crystal, space group, system, theory, remark, result
Sc2HfTiIr3, "Cm, no. 8", -, DFT-PBEsol, -, density of states within about 0.4 eV of the Fermi energy 0.460 states/eV per atom; formation energy referenced to the R-3m phases of Sc2Hf2Ir3 and Sc2Ti2Ir3 15.48 meV per atom
NbPtB, "Cmcm, no. 63", "C_{B}, 1 out of 10", DFT-PBEsol, -, density of states within about 0.4 eV of the Fermi energy 0.403 states/eV per atom
CaYSe2, "P4/mmm, no. 123", "S_{Se} (next to 4 Ca and 2 Y), x_S = 25%", rMS-RPBEl, -, density of states within about 0.4 eV of the Fermi energy 0.298 states/eV per atom
Ti2TaAlC2, "P-3m1, no. 164", -, DFT-r2SCAN, -, density of states within about 0.4 eV of the Fermi energy 0.319 states/eV per atom
La7Pt2Te2, "Imm2, no. 44", "Sr_{La} (3-fold site), 1 out of 21", DFT-r2SCAN, -, density of states within about 0.4 eV of the Fermi energy 0.985 states/eV per atom
IrRuPt8Ni2Si8, "Pm, no. 6", -, vdW-DF3-opt1, -, density of states within about 0.4 eV of the Fermi energy 0.417 states/eV per atom
MgZrPd2, "P4/mmm, no. 123", -, DFT-PBEsol, -, density of states within about 0.4 eV of the Fermi energy 0.758 states/eV per atom
TaNbN2, P-62m, -, MVS, -, density of states within about 0.4 eV of the Fermi energy 0.043 states/eV per atom
Sn2Si9C, P3m1, -, DFT-PBEsol, -, density of states within about 0.4 eV of the Fermi energy 0.173 states/eV per atom
Ca2Ni3CuGa4, "P-4m2, no. 115", "Cu_{Ni}[0] (5-fold site), 30-atom host supercell", DFT-r2SCAN, -, density of states within about 0.4 eV of the Fermi energy 0.523 states/eV per atom
Sc4Ru2GaSn, "R-3m, no. 166", "Pb_{Sn}, 1 out of 4", mBEEF, -, density of states within about 0.4 eV of the Fermi energy 0.497 states/eV per atom
B2 PdCu, -, "Mg_{Cu}, 1 out of 16", DFT-PBEsol, doubtful, density of states within about 0.4 eV of the Fermi energy 0.870 states/eV per atom
delta-WN, P-6m2, -, AM05, -, density of states within about 0.4 eV of the Fermi energy 0.515 states/eV per atom
HfZrTaS6, "P312, no. 149", "V_{S}[0], 27-atom host supercell", OFR2, -, density of states within about 0.4 eV of the Fermi energy 0.425 states/eV per atom
Pd2CuSn, "P4/mmm, no. 123", -, DFT-PBEsol, -, density of states within about 0.4 eV of the Fermi energy 0.401 states/eV per atom
ordered Hf0.5Zr0.25Ti0.25Te2, -, two-dimensional (2D) nanosheet, r2SCAN+SOC, -, density of states within about 0.4 eV of the Fermi energy 0.310 states/eV per atom
Y4Pd3Ge, "Pmm2, no. 25", "V_{Y}[0] (next to 1 Ge and 6 Pd), 32-atom host supercell", MVS, -, density of states within about 0.4 eV of the Fermi energy 0.545 states/eV per atom
A15 Mo3Pt, Pm-3n, -, HSEsol, -, density of states within about 0.4 eV of the Fermi energy 0.820 states/eV per atom
Sn5Ge4Si, C2, "Pb substituting for Sn (site 4 of 5), 1 in 15", DFT-PBEsol, doubtful: it relaxed to a cell whose proportions differ from the given one's by over 8%, density of states within about 0.4 eV of the Fermi energy 0.120 states/eV per atom
Cr2InTe4, "I41/amd, no. 141", "Sn_{Cr}, 1 out of 8", DFT-r2SCAN, -, density of states within about 0.4 eV of the Fermi energy 0.333 states/eV per atom; degree of spin polarisation around EF 66.38 %; total spin moment ms of the cell 23.35 μB; maximum local spin moment 3.637 μB
LiBa3Ta2O9, "P-3m1, no. 164", "V_{Ba}[0] (site 1 of 2), 30-atom host supercell", DFT-HSE06, -, density of states within about 0.4 eV of the Fermi energy 0.581 states/eV per atom
inverse Heusler Fe2CoSi, -, -, MS0, -, density of states within about 0.4 eV of the Fermi energy 0.332 states/eV per atom; degree of spin polarisation around EF 77.60 %; maximum local spin moment 2.672 μB
ordered TiNiCuIn0.5Al0.5, "P-4m2, no. 115", -, BEEF-vdW, -, density of states within about 0.4 eV of the Fermi energy 0.529 states/eV per atom
Pt5S4Se5Te, P3m1, "neutral Se-on-S antisite (site 2 of 4), 45-atom cell", HSE06+D3(BJ), -, density of states within about 0.4 eV of the Fermi energy 0.149 states/eV per atom